Q: What does r2SCAN meta-GGA give for Au on the Pd site in Zr2PdAl3 [P63/mmc] (1 of 6 replaced)?
A: The energy of substitution is 0.3 eV.

Q: What does HSE06 hybrid DFT give for Sc on the Hf site in Cu2HfP2 [P-3m1] (1 of 6 replaced)?
A: The energy of substitution is -0.6 eV.

Task: estimate the vdW-DF-cx result for Bi substituting for Ge in chalcopyrite ZnGeP2 [I-42d] (1 in 16) (remark: doubtful: it includes the strain energy of another functional's geometry).
Answer: energy of substitution 2.0 eV

Task: estimate the DFT-LDA result for Br on the S site (site 3 of 6) in ordered Hg0.5Zn0.5S0.75Te0.25 [Pm] (1 of 12 replaced) (remark: doubtful: it includes the strain energy of another functional's geometry).
Answer: energy of substitution 0.3 eV

Q: What does SevenNet-l3i5 (machine-learned potential) give for Zn on the Ga site (site 2 of 2) in VFe4Ga3 [I4/mmm] (1 of 15 replaced)?
A: The energy of substitution is 0.4 eV.

Task: estimate the DFT (PBEsol) result for Mg on the Pb site in Zr5Pb3 [P63/mcm] (1 of 12 replaced).
Answer: energy of substitution 1.4 eV

Q: What does TM give for Ga on the Al site (site 2 of 2) in Sr3LaTaAl3O12 [Amm2] (1 of 6 replaced) (remark: doubtful: it includes the strain energy of another functional's geometry)?
A: The energy of substitution is 3.2 eV.

Task: estimate the rev-vdW-DF2 result for Sn on the Ga site in Ta2MoGa [P4/mmm] (1 of 8 replaced) (remark: doubtful: it includes the strain energy of another functional's geometry).
Answer: energy of substitution 1.4 eV

Task: estimate the BEEF-vdW result for Sn on the Ga site (site 2 of 2) in ordered In0.6Ga0.4P0.8As0.2 [Cm] (1 of 6 replaced) (remark: doubtful: it includes the strain energy of another functional's geometry).
Answer: energy of substitution 1.0 eV

Q: What does r2SCAN+rVV10 give for Mn on the Se site (3-fold site) in Bi2Se3O10 [C2/c] (1 of 6 replaced) (remark: doubtful: it includes the strain energy of another functional's geometry)?
A: The energy of substitution is -2.3 eV.

Q: What does r2SCAN meta-GGA give for Ga on the Zn site in LiNbO3-type ZnGeO3 (1 of 8 replaced)?
A: The energy of substitution is 0.7 eV.

Task: estimate the BEEF-vdW result for Sb on the S site (next to 1 As and 3 Bi) in Bi3AsS6 [Cmc21] (1 of 24 replaced) (remark: doubtful: it includes the strain energy of another functional's geometry).
Answer: energy of substitution 1.6 eV

Task: estimate the r2SCAN meta-GGA result for Li on the Au site in Mg2AuGa2 [C2/m] (1 of 6 replaced).
Answer: energy of substitution 0.9 eV

Task: estimate the r2SCAN meta-GGA result for Mn on the Ti site in L21 TiCu2Al (1 of 8 replaced).
Answer: energy of substitution 0.6 eV

Task: estimate the DFT (PBEsol) result for Au on the Pb site (next to 5 Se and 1 Te) in ordered PbSe0.4Te0.6 [Fmmm] (1 of 15 replaced) (remark: doubtful).
Answer: energy of substitution 1.9 eV

Q: What does HSE06 hybrid DFT give for Si substituting for As in FrRb2Ag3As2 [R-3m] (1 in 8) (remark: doubtful: it includes the strain energy of another functional's geometry)?
A: The energy of substitution is 2.5 eV.